Relaxed structures from a DFT study of interstitial O near the interface of amorphous Al2O3 on amorphous InGaZn4O7

They can include metastable forms and reference structures, such as a clean host or a free molecule. Learned potentials proposed many of the starting structures, and made any amorphous part.

A periodic cell (Al52Ga11In11O156Zn44, charge +2), relaxed in r2SCAN:
274
Lattice="11 0 0 0 11 0 0 0 25.5228" pbc="T T T"
O 2.194 0.316 0.047
Al 3.632 1.353 0.049
Zn 3.582 4.379 0.051
Zn 0.563 1.329 0.193
O 5.532 3.898 0.176
O 8.574 7.76 0.205
Zn 2.332 6.911 0.287
Al 10.695 4.588 0.354
Zn 10.546 7.906 0.418
Zn 5.105 8.653 0.387
Ga 6.664 0.513 0.508
In 7.563 5.832 0.645
O 7.018 9.74 0.606
O 3.219 8.818 0.789
Zn 8.626 2.34 1.407
O 3.006 5.598 1.455
O 6.033 7.212 1.462
O 3.966 1.891 1.709
O 10.427 1.576 1.843
O 6.889 1.38 2.121
O 7.765 4.022 2.065
O 0.852 7.623 2.11
In 7.755 8.472 2.145
O 10.852 4.492 2.154
In 5.715 3.211 2.265
Zn 4.472 6.526 2.383
Zn 1.354 5.736 2.562
O 8.739 6.649 2.645
Zn 2.353 8.884 2.594
Zn 10.667 10.916 2.786
Ga 3.045 0.968 3.023
O 9.527 9.376 3.045
O 1.66 10.687 3.035
Zn 0.33 2.804 3.168
O 4.881 4.889 3.344
Zn 10.464 7.66 3.507
In 8.936 4.834 3.65
O 3.796 7.915 3.631
O 6.958 9.594 3.714
Zn 6.321 0.627 3.836
O 2.156 2.429 3.822
O 4.391 10.995 3.827
O 5.516 2.501 4.369
Zn 5.244 8.975 4.422
O 1.932 5.495 4.459
In 3.409 3.876 4.643
O 10.194 3.401 4.724
Ga 8.66 10.008 4.684
O 10.29 0.179 4.825
Zn 5.747 5.778 4.846
O 0.963 8.415 4.854
Zn 1.096 10.379 5.043
O 9.929 6.38 5.135
Zn 2.635 7.313 5.096
O 7.564 5.024 5.298
O 7.677 0.468 5.38
O 6.363 7.398 5.632
Zn 4.253 0.554 5.683
In 0.368 4.853 5.77
Zn 9.428 1.578 5.931
Ga 8.137 6.859 5.974
O 8.895 8.712 6.018
In 6.447 3.24 6.147
O 4.644 4.661 6.085
O 2.411 0.212 6.196
O 5.029 9.773 6.192
In 10.821 8.004 6.573
O 1.815 3.582 6.657
O 3.301 7.719 6.879
Zn 6.587 10.851 6.883
O 5.349 1.485 7.02
Zn 1.506 1.655 6.995
O 8.192 2.478 7.154
Zn 5.354 8.182 7.261
Zn 2.804 9.604 7.436
O 0.556 6.194 7.456
O 10.694 1.471 7.59
O 0.825 9.385 7.685
O 8.607 6.824 7.843
Zn 4.641 5.115 7.953
O 6.225 4.029 8.191
Zn 2.303 6.814 8.256
O 6.642 9.63 8.382
Ga 1.968 3.822 8.517
Zn 4.217 1.195 8.579
Zn 9.74 2.865 8.563
O 5.614 6.743 8.56
Zn 0.056 10.852 8.651
Zn 7.001 2.344 8.787
O 2.527 2.094 8.881
Zn 7.249 5.536 8.866
In 8.355 8.613 8.931
O 3.836 10.306 8.948
Zn 10.226 5.735 8.961
O 3.104 5.116 9.114
O 8.784 4.45 9.326
O 0.375 3.997 9.399
O 9.472 10.177 9.664
O 5.682 1.407 9.905
O 2.502 7.675 9.927
O 8.572 2.052 10.056
Zn 5.672 10.248 10.113
O 10.473 7.132 10.28
Zn 5.173 7.33 10.315
O 1.12 10.98 10.298
O 7.266 7.847 10.608
O 7.548 6.418 10.676
In 2.799 9.645 10.717
Ga 8.546 0.399 10.832
In 2.139 1.71 10.99
Ga 8.428 3.654 11.135
Ga 1.135 7.245 11.065
Zn 3.461 5.081 11.25
O 6.6 3.874 11.328
O 4.709 8.908 11.293
Ga 5.405 2.454 11.392
Zn 0.431 4.384 11.373
Zn 10.745 9.961 11.426
O 7.108 10.492 11.397
O 3.704 3.176 11.479
O 3.481 0.341 11.831
Zn 9.154 6.926 11.814
O 9.639 4.886 11.851
O 4.909 6.176 11.907
O 1.71 5.748 12.048
O 1.186 8.811 12.029
O 9.775 0.432 12.176
O 0.731 2.663 12.171
O 9.432 8.689 12.627
Zn 6.508 5.36 12.672
O 8.455 2.623 12.869
Zn 4.753 7.851 13.008
Zn 7.714 9.566 12.987
O 5.625 1.645 13.137
Ga 10.193 1.986 13.148
Al 4.128 0.53 13.436
O 8.047 6.253 13.594
Zn 0.034 8.592 13.714
Zn 9.653 5.225 13.823
O 3.008 7.524 13.866
Al 1.994 6.063 14.021
Ga 7.112 2.449 14.111
Zn 4.335 3.269 14.073
O 6.371 8.326 14.087
Zn 1.59 2.676 14.158
O 2.736 4.421 14.21
O 0.199 6.665 14.184
O 3.214 1.664 14.326
O 6.198 4.119 14.291
O 4.245 9.971 14.337
O 0.25 1.205 14.382
O 10.518 3.676 14.403
O 7.231 10.642 14.586
O 1.265 9.611 14.847
Al 7.6 7.319 14.97
Al 2.882 8.899 14.953
Al 5.816 9.774 15.256
Al 0.386 10.985 15.557
O 7.811 1.904 15.744
O 9.103 7.804 15.822
O 1.779 5.993 15.943
O 9.728 10.413 15.943
Al 8.147 0.194 15.958
Al 5.912 4.792 16.037
O 4.34 5.702 16.002
Al 0.142 6.725 16.025
O 4.613 3.262 16.139
Al 10.763 3.762 16.125
Al 2.943 4.46 16.129
O 6.811 6.391 16.211
O 1.5 3.251 16.251
O 5.341 0.162 16.546
O 10.097 5.401 16.566
O 3.204 8.384 16.598
O 6.428 8.914 16.692
O 7.406 4.16 16.968
Al 9.741 8.966 16.976
O 0.899 0.548 17.067
Al 4.847 1.789 17.094
O 0.342 8.189 17.066
O 9.857 2.848 17.255
Al 3.545 6.515 17.418
Al 1.629 2.007 17.539
Al 7.96 2.523 17.528
Al 8.565 5.355 17.551
O 7.755 0.057 17.713
Al 6.442 7.467 17.794
Al 1.926 8.64 17.838
O 3.296 1.539 17.928
O 3.062 4.742 17.915
Al 6.106 10.261 17.977
O 6.167 2.345 18.195
O 5.052 6.546 18.433
O 7.807 6.608 18.554
O 2.441 7.193 18.636
O 9.476 9.44 18.668
O 2.223 10.049 18.817
O 1.105 2.951 18.927
O 8.776 1.921 19.12
Al 10.201 3.074 19.119
O 9.191 4.584 19.1
O 5.981 8.825 19.065
Al 8.949 0.157 19.247
Al 3.345 0.347 19.245
O 5.105 0.141 19.322
Al 2.519 4.195 19.489
Al 5.757 3.104 19.718
O 3.953 3.118 20.097
O 6.474 4.699 20.057
O 1.146 5.3 20.076
Al 5.209 5.936 20.09
O 0.736 8.418 20.131
Al 10.005 8.514 20.066
Al 8.198 5.628 20.159
O 10.684 0.263 20.26
Al 2.03 6.966 20.342
Al 1.189 10.152 20.417
O 9.34 7.004 20.474
O 3.582 5.588 20.641
Al 5.049 8.654 20.57
O 7.762 10.804 20.559
O 2.461 0.424 20.784
Al 6.114 0.352 20.863
O 10.544 3.035 20.954
O 3.314 8.351 20.977
O 5.915 2.077 21.148
O 5.866 7.17 21.194
Al 0.581 4.369 21.431
Al 10.753 1.433 21.677
O 9.534 9.195 21.655
O 5.307 9.992 21.667
Al 4.268 2.641 21.846
O 8.384 5.552 22.035
O 2.198 3.772 22.061
O 1.838 6.648 22.148
Al 9.035 7.303 22.199
Al 8.41 10.488 22.235
O 0.967 10.068 22.357
O 9.243 1.13 22.529
Al 3.298 5.347 22.516
Al 2.365 0.323 22.576
Al 2.976 8.089 22.749
O 3.973 1.157 22.776
O 4.724 4.093 22.818
O 1.078 1.614 22.949
O 6.845 0.33 23.008
O 10.804 4.816 22.98
O 7.643 7.94 23.025
Al 5.98 7.234 23.089
O 4.215 6.849 23.169
Al 8.971 4.582 23.346
O 10.437 7.501 23.297
O 7.564 3.387 23.408
Al 10.625 9.322 23.375
Al 5.082 10.58 23.392
O 3.266 9.862 23.506
Al 7.911 1.667 23.553
Al 0.818 6.363 23.659
Al 1.652 3.265 23.781
O 8.972 9.954 23.909
Al 6.05 4.223 23.999
O 2.301 5.108 24.111
O 5.771 8.882 24.112
O 6.53 5.891 24.222
O 1.937 7.883 24.227
Al 7.714 8.895 24.569
O 3.028 2.735 24.764
Al 2.131 9.576 25.026
O 5.062 0.42 25.1
O 0.407 3.164 25.124
O 9.085 4.745 25.135
O 0.306 9.561 25.096
O 8.038 1.487 25.283
O 0.369 6.151 25.443

A periodic cell (Al52Ga11In11O156Zn44, charge +1, net moment 1 μB), relaxed in r2SCAN:
274
Lattice="11 0 0 0 11 0 0 0 25.5228" pbc="T T T"
O 2.166 0.309 0.013
Al 3.605 1.343 0.043
Zn 3.558 4.386 0.046
Zn 0.529 1.312 0.153
O 5.512 3.898 0.17
O 8.551 7.734 0.172
Zn 2.267 6.929 0.335
Al 10.667 4.58 0.353
Zn 10.513 7.901 0.439
Zn 5.084 8.631 0.376
Ga 6.637 0.49 0.503
O 6.996 9.721 0.577
In 7.539 5.8 0.65
O 3.202 8.818 0.789
Zn 8.605 2.298 1.419
O 6.004 7.183 1.427
O 2.981 5.59 1.452
O 3.939 1.865 1.702
O 10.416 1.548 1.817
O 6.849 1.359 2.114
O 7.753 3.976 2.071
O 10.836 4.476 2.149
O 0.855 7.608 2.113
In 7.747 8.431 2.102
In 5.687 3.192 2.25
Zn 4.451 6.521 2.379
Zn 1.336 5.721 2.58
O 8.704 6.599 2.601
Zn 2.375 8.869 2.613
Zn 10.71 10.867 2.728
O 9.53 9.359 2.941
Ga 3.04 0.94 3.037
O 1.662 10.649 3.044
Zn 0.355 2.783 3.101
O 4.873 4.883 3.316
Zn 10.454 7.665 3.536
In 8.93 4.803 3.649
O 3.8 7.897 3.649
O 6.94 9.547 3.627
Zn 6.25 0.578 3.807
O 2.136 2.402 3.809
O 4.359 10.934 3.82
O 5.373 2.504 4.334
O 1.954 5.463 4.448
Zn 5.306 8.891 4.449
In 3.418 3.835 4.619
Ga 8.626 10.014 4.575
O 10.248 3.353 4.706
O 10.304 0.117 4.758
Zn 5.742 5.738 4.82
O 0.91 8.338 4.887
O 9.934 6.268 5.075
Zn 2.613 7.301 5.104
Zn 1.07 10.287 5.095
O 7.625 0.457 5.258
O 7.546 4.947 5.293
O 6.347 7.349 5.589
Zn 4.24 0.425 5.7
Zn 9.755 1.649 5.758
In 0.406 4.834 5.766
O 8.904 8.633 5.771
Ga 8.125 6.847 5.912
In 6.281 3.212 6.131
O 4.602 4.676 6.095
O 2.393 0.163 6.213
O 5.243 9.787 6.188
In 10.72 7.944 6.624
O 1.839 3.572 6.679
O 8.232 2.371 6.81
O 3.298 7.786 6.853
Zn 6.707 10.887 6.927
O 5.275 1.478 6.975
Zn 1.596 1.639 7.065
Zn 5.374 8.199 7.288
O 0.606 6.164 7.451
Zn 2.689 9.581 7.519
O 10.735 1.554 7.597
O 0.706 9.449 7.578
O 7.937 1.351 7.732
O 8.757 6.906 7.737
Zn 4.736 5.14 7.973
O 6.337 4.03 8.132
Zn 2.38 6.803 8.23
O 6.741 9.611 8.433
Ga 2.037 3.85 8.53
O 5.643 6.759 8.539
Zn 4.249 1.164 8.581
Zn 0.007 10.869 8.647
Zn 9.945 2.834 8.805
Zn 7.371 5.65 8.826
O 2.58 2.119 8.897
O 3.846 10.287 8.923
Zn 10.273 5.731 8.961
Zn 6.929 2.5 9.071
O 3.175 5.14 9.124
In 8.361 8.531 9.174
O 8.837 4.424 9.307
O 0.478 4.023 9.481
O 9.504 10.176 9.727
O 2.37 7.743 9.856
O 5.631 1.396 10.002
Zn 5.702 10.226 10.097
O 8.621 2.084 10.168
O 10.427 7.162 10.249
O 1.157 0.001 10.252
O 7.551 7.067 10.416
Zn 5.543 7.277 10.406
In 2.849 9.623 10.714
Ga 8.56 0.387 10.876
In 2.135 1.715 10.998
Ga 1.073 7.29 11.049
Ga 8.434 3.708 11.185
Zn 3.465 5.14 11.24
O 4.771 8.841 11.249
O 6.588 3.892 11.309
Zn 10.795 10.023 11.433
O 7.17 10.375 11.373
Ga 5.355 2.474 11.461
O 3.669 3.215 11.521
Zn 0.437 4.427 11.454
O 3.475 0.33 11.838
O 9.615 4.973 11.845
Zn 8.979 6.975 11.757
O 4.95 6.151 11.949
O 1.195 8.835 12.04
O 1.71 5.807 12.051
O 9.769 0.436 12.243
O 0.701 2.667 12.176
O 9.402 8.671 12.648
Zn 6.459 5.306 12.784
O 8.434 2.672 12.916
Zn 4.738 7.857 12.996
Zn 7.741 9.591 13.05
O 5.618 1.631 13.164
Ga 10.167 2.008 13.178
Al 4.102 0.533 13.447
O 7.991 6.245 13.606
Zn 0.011 8.602 13.7
Zn 9.659 5.309 13.82
O 3.008 7.543 13.879
Al 1.997 6.088 14.039
Ga 7.094 2.431 14.15
Zn 4.293 3.272 14.108
O 6.343 8.339 14.108
Zn 1.564 2.696 14.167
O 2.707 4.438 14.228
O 0.205 6.685 14.219
O 3.179 1.669 14.315
O 6.169 4.085 14.336
O 4.223 9.984 14.347
O 0.196 1.264 14.45
O 10.507 3.739 14.396
O 7.202 10.66 14.613
O 1.237 9.634 14.839
Al 7.565 7.321 14.98
Al 2.854 8.922 14.956
Al 5.785 9.775 15.268
Al 0.361 0 15.574
O 7.794 1.9 15.781
O 9.055 7.817 15.838
Al 8.125 0.191 15.99
O 4.324 5.703 16.01
O 1.793 6.017 15.979
O 9.704 10.419 15.959
Al 10.741 3.774 16.121
Al 5.878 4.79 16.07
Al 0.157 6.727 16.053
O 4.582 3.257 16.166
Al 2.933 4.455 16.155
O 6.8 6.385 16.233
O 1.477 3.261 16.265
O 5.316 0.168 16.56
O 10.087 5.42 16.585
O 3.18 8.416 16.601
O 6.38 8.912 16.706
O 7.38 4.163 16.986
Al 9.719 8.967 16.98
O 0.893 0.53 17.083
Al 4.823 1.79 17.117
O 0.324 8.201 17.075
O 9.835 2.865 17.256
Al 3.505 6.504 17.42
Al 1.6 2 17.541
Al 7.944 2.539 17.546
Al 8.536 5.373 17.548
O 7.727 0.032 17.735
Al 6.412 7.467 17.804
Al 1.914 8.659 17.843
O 3.271 1.542 17.946
O 3.047 4.739 17.936
Al 6.072 10.256 17.988
O 6.151 2.341 18.214
O 5.019 6.553 18.44
O 7.774 6.61 18.573
O 2.411 7.202 18.637
O 9.461 9.433 18.677
O 1.078 2.942 18.936
O 2.212 10.04 18.853
O 8.767 1.911 19.117
Al 10.183 3.077 19.116
O 9.159 4.58 19.1
O 5.961 8.826 19.081
O 5.077 0.142 19.332
Al 8.928 0.147 19.252
Al 3.316 0.354 19.262
Al 2.491 4.187 19.49
Al 5.727 3.099 19.731
O 3.925 3.106 20.11
O 6.442 4.693 20.064
O 1.119 5.296 20.079
Al 5.177 5.93 20.087
Al 9.988 8.505 20.07
Al 8.171 5.625 20.16
O 0.715 8.413 20.153
O 10.662 0.255 20.272
Al 2.006 6.963 20.343
Al 1.17 10.146 20.43
O 9.329 6.991 20.476
O 3.555 5.579 20.645
Al 5.021 8.646 20.575
O 7.741 10.803 20.566
O 2.432 0.432 20.804
Al 6.091 0.345 20.867
O 10.515 3.033 20.959
O 3.292 8.339 20.989
O 5.89 2.068 21.161
O 5.837 7.16 21.195
Al 0.554 4.365 21.434
Al 10.729 1.43 21.68
O 9.511 9.187 21.656
O 5.28 9.988 21.668
Al 4.238 2.627 21.854
O 8.358 5.545 22.034
O 2.169 3.761 22.061
O 1.814 6.639 22.152
Al 9.016 7.294 22.198
Al 8.39 10.48 22.236
O 0.941 10.064 22.372
O 9.22 1.124 22.534
Al 3.269 5.337 22.515
Al 2.336 0.316 22.594
O 3.945 1.148 22.79
O 4.695 4.081 22.821
Al 2.956 8.072 22.758
O 6.823 0.317 23.012
O 1.047 1.609 22.963
O 10.775 4.813 22.981
O 7.618 7.937 23.008
Al 5.957 7.22 23.083
O 4.192 6.83 23.174
Al 8.943 4.574 23.345
O 10.417 7.492 23.295
O 7.538 3.375 23.402
Al 10.602 9.31 23.382
Al 5.056 10.563 23.394
O 3.244 9.844 23.505
Al 7.885 1.657 23.555
Al 0.797 6.355 23.666
Al 1.629 3.265 23.785
O 8.953 9.944 23.908
Al 6.026 4.215 23.992
O 2.269 5.096 24.108
O 5.742 8.864 24.097
O 6.52 5.878 24.206
O 1.916 7.868 24.236
Al 7.69 8.881 24.555
O 3.007 2.735 24.768
Al 2.11 9.563 25.025
O 5.034 0.404 25.096
O 0.382 3.16 25.121
O 9.059 4.725 25.133
O 0.283 9.547 25.105
O 8.01 1.473 25.283
O 0.334 6.145 25.445

A periodic cell (Al52Ga11In11O156Zn44, charge +1, net moment 1 μB), relaxed in r2SCAN:
274
Lattice="11 0 0 0 11 0 0 0 25.5228" pbc="T T T"
O 2.181 0.318 0.017
Al 3.621 1.352 0.034
Zn 3.568 4.383 0.041
Zn 0.548 1.32 0.19
O 5.516 3.888 0.166
O 8.56 7.754 0.197
Al 10.681 4.577 0.342
Zn 2.288 6.932 0.32
Zn 10.525 7.897 0.404
Zn 5.09 8.645 0.381
Ga 6.649 0.504 0.512
In 7.555 5.822 0.646
O 7.008 9.733 0.6
O 3.206 8.828 0.785
Zn 8.606 2.328 1.411
O 2.984 5.592 1.442
O 6.014 7.201 1.444
O 3.944 1.888 1.693
O 10.406 1.564 1.831
O 6.87 1.369 2.125
O 7.745 4.008 2.054
O 10.835 4.476 2.136
O 0.847 7.609 2.086
In 7.733 8.456 2.143
In 5.694 3.2 2.26
Zn 4.453 6.521 2.371
Zn 1.335 5.711 2.557
O 8.718 6.62 2.613
Zn 2.335 8.891 2.593
Zn 10.623 10.906 2.783
Ga 3.025 0.962 3.009
O 9.502 9.353 3.047
O 1.627 10.69 3.007
Zn 0.311 2.792 3.161
O 4.857 4.882 3.317
Zn 10.451 7.649 3.483
In 8.913 4.817 3.644
O 3.767 7.905 3.609
O 6.937 9.57 3.7
Zn 6.283 0.624 3.847
O 2.134 2.42 3.805
O 4.359 10.983 3.808
O 5.474 2.511 4.356
O 1.9 5.469 4.445
Zn 5.223 8.961 4.414
In 3.398 3.852 4.633
O 10.178 3.402 4.705
Ga 8.616 9.999 4.692
O 10.247 0.171 4.813
Zn 5.736 5.748 4.823
O 0.928 8.418 4.813
Zn 1.055 10.382 5.013
O 9.904 6.385 5.113
Zn 2.598 7.289 5.059
O 7.548 4.996 5.29
O 7.624 0.445 5.38
O 6.356 7.379 5.576
Zn 4.194 0.498 5.681
In 0.344 4.832 5.77
Ga 8.117 6.839 5.944
Zn 9.391 1.558 5.952
O 4.611 4.67 6.064
O 8.872 8.717 6.058
O 2.349 0.183 6.191
In 6.404 3.206 6.16
O 4.977 9.73 6.185
In 10.821 7.99 6.543
O 1.786 3.566 6.662
O 3.193 7.678 6.843
Zn 6.523 10.831 6.882
O 5.289 1.459 6.995
Zn 1.483 1.637 7.015
O 8.166 2.486 7.157
Zn 5.267 8.115 7.199
Zn 2.779 9.573 7.424
O 0.498 6.17 7.452
O 10.671 1.451 7.604
O 0.801 9.317 7.729
O 8.551 6.792 7.817
Zn 4.585 5.093 7.941
O 6.144 3.982 8.183
Zn 2.244 6.781 8.248
O 6.656 9.681 8.412
Ga 1.934 3.797 8.528
O 5.509 6.76 8.536
Zn 4.208 1.161 8.588
Zn 9.694 2.861 8.567
Zn 7.195 5.523 8.724
Zn 0.06 10.834 8.651
Zn 6.975 2.336 8.8
In 8.355 8.651 8.775
O 2.518 2.08 8.881
O 3.814 10.278 8.92
Zn 10.204 5.717 8.986
O 3.058 5.097 9.124
O 0.342 3.972 9.409
O 8.736 4.484 9.356
O 9.479 10.137 9.66
O 5.676 1.358 9.918
O 2.631 7.625 9.933
O 8.543 2.055 10.067
Zn 5.724 10.21 10.132
Zn 4.756 7.235 10.22
O 10.587 7.073 10.312
O 1.145 10.963 10.28
O 7.194 6.403 10.647
O 7.763 7.623 10.682
In 2.841 9.667 10.713
Ga 8.563 0.386 10.82
In 2.117 1.691 10.991
Ga 8.396 3.687 11.123
Ga 1.239 7.223 11.083
Zn 3.446 4.981 11.348
O 4.76 8.861 11.258
Ga 5.411 2.41 11.402
O 6.569 3.858 11.359
Zn 0.387 4.405 11.374
Zn 10.771 9.947 11.413
O 7.166 10.443 11.423
O 3.701 3.109 11.486
O 3.485 0.338 11.848
O 9.598 4.95 11.852
O 4.86 6.146 11.924
Zn 9.304 6.992 11.904
O 1.257 8.806 12.005
O 9.823 0.462 12.131
O 1.726 5.719 12.079
O 0.739 2.691 12.175
Zn 6.473 5.356 12.707
O 9.515 8.745 12.695
O 8.474 2.659 12.882
Zn 4.785 7.856 12.987
Zn 7.784 9.59 13.032
Ga 10.203 1.987 13.133
O 5.641 1.628 13.157
Al 4.129 0.531 13.452
O 8.039 6.271 13.593
Zn 0.137 8.621 13.719
Zn 9.605 5.2 13.84
O 3.031 7.525 13.871
Al 2.014 6.063 14.044
Ga 7.127 2.454 14.115
Zn 4.346 3.248 14.105
O 6.387 8.332 14.097
Zn 1.6 2.682 14.16
O 2.76 4.42 14.222
O 0.22 6.684 14.185
O 3.215 1.653 14.349
O 6.21 4.115 14.312
O 4.272 9.97 14.339
O 0.239 1.224 14.391
O 10.539 3.705 14.409
O 7.255 10.643 14.611
O 1.32 9.649 14.857
Al 7.607 7.321 14.981
Al 2.918 8.9 14.959
Al 5.834 9.774 15.259
Al 0.407 0.007 15.566
O 7.822 1.908 15.756
O 9.101 7.809 15.843
Al 8.173 0.202 15.974
O 4.353 5.709 16.01
O 1.788 5.993 15.952
Al 0.15 6.731 16.019
O 9.75 10.42 15.951
Al 10.779 3.777 16.13
Al 2.966 4.456 16.145
Al 5.911 4.792 16.051
O 4.627 3.262 16.159
O 6.84 6.384 16.231
O 1.512 3.257 16.26
O 5.35 0.163 16.552
O 10.101 5.415 16.574
O 3.228 8.388 16.605
O 6.417 8.906 16.701
O 7.404 4.16 16.983
Al 9.759 8.972 16.976
O 0.911 0.549 17.079
Al 4.856 1.788 17.102
O 0.36 8.198 17.056
O 9.864 2.862 17.254
Al 3.55 6.503 17.428
Al 1.636 2.006 17.539
Al 7.969 2.535 17.532
Al 8.556 5.372 17.543
O 7.765 0.038 17.719
Al 6.445 7.467 17.805
Al 1.945 8.646 17.828
O 3.304 1.54 17.937
O 3.076 4.74 17.929
Al 6.109 10.256 17.977
O 6.179 2.333 18.208
O 5.054 6.554 18.447
O 7.804 6.61 18.574
O 2.44 7.196 18.635
O 9.489 9.433 18.673
O 2.234 10.035 18.833
O 1.108 2.948 18.933
O 8.789 1.913 19.113
Al 10.206 3.077 19.109
O 9.188 4.583 19.095
O 5.997 8.828 19.078
Al 8.955 0.15 19.245
Al 3.343 0.344 19.245
O 5.103 0.135 19.323
Al 2.518 4.192 19.485
Al 5.755 3.098 19.721
O 3.953 3.112 20.104
O 6.471 4.691 20.063
O 1.143 5.301 20.073
Al 5.207 5.929 20.093
O 0.737 8.412 20.148
Al 10.01 8.505 20.07
Al 8.198 5.625 20.156
O 10.685 0.256 20.266
Al 2.028 6.965 20.338
Al 1.194 10.146 20.416
O 9.352 6.992 20.482
O 3.58 5.584 20.645
Al 5.049 8.648 20.57
O 7.765 10.806 20.56
O 2.461 0.423 20.788
Al 6.113 0.345 20.855
O 10.535 3.034 20.951
O 3.317 8.344 20.983
O 5.914 2.067 21.152
O 5.863 7.163 21.199
Al 0.574 4.367 21.424
Al 10.747 1.431 21.672
O 9.529 9.19 21.657
O 5.308 9.988 21.666
Al 4.266 2.631 21.845
O 8.372 5.549 22.034
O 2.188 3.767 22.053
O 1.835 6.645 22.146
Al 9.03 7.296 22.201
Al 8.407 10.485 22.235
O 0.964 10.064 22.362
O 9.24 1.128 22.532
Al 3.289 5.339 22.512
Al 2.359 0.318 22.578
O 3.968 1.15 22.78
O 4.717 4.085 22.816
Al 2.974 8.079 22.751
O 1.071 1.611 22.942
O 6.843 0.321 23.012
O 10.793 4.813 22.972
O 7.638 7.935 23.024
Al 5.975 7.225 23.088
O 4.21 6.837 23.173
Al 8.961 4.575 23.339
O 10.433 7.496 23.298
O 7.555 3.379 23.402
Al 10.619 9.317 23.372
Al 5.077 10.572 23.389
O 3.264 9.852 23.501
Al 7.904 1.66 23.555
Al 0.816 6.356 23.656
Al 1.641 3.261 23.772
O 8.967 9.949 23.908
Al 6.041 4.216 23.996
O 2.286 5.099 24.101
O 5.763 8.873 24.107
O 6.528 5.882 24.217
O 1.933 7.875 24.228
Al 7.704 8.892 24.567
O 3.02 2.736 24.752
Al 2.123 9.573 25.016
O 5.051 0.412 25.096
O 0.394 3.153 25.112
O 9.073 4.735 25.126
O 0.297 9.553 25.094
O 8.022 1.48 25.284
O 0.351 6.141 25.433
